Calculated properties

Compound & Symmetry & Method & Result \\
\hline
orthorhombic Ni$_2$WV & Cmmm & DFT-r2SCAN & density ρ 11.80 g/cm3; energy above the convex hull of competing phases 138 meV atom⁻¹; cohesive energy per atom 5.53 eV atom⁻¹; DOS(E$_F$) 0.70 per eV per atom \\
β-cristobalite silica & I$\bar{4}$2d & an optimally tuned hybrid (PBE-based) & calculated difference between the minimum direct gap and the fundamental gap with the optimally tuned hybrid functional 0.00 eV; tuned amount of Fock exchange in the short range 40.0 %; Wannier spread Ω of the orbital used for tuning 1.23 Å² \\
tetragonal AlIn$_4$P$_5$ & I$\bar{4}$ & DFT-r2SCAN & density ρ 4.33 g/cm3; energy above the convex hull of competing phases 2 meV atom⁻¹; cohesive energy per atom 3.46 eV atom⁻¹ \\
sodium copper trifluoride perovskite & - & DFT-HSE06 & calculated direct band gap 4.65 eV \\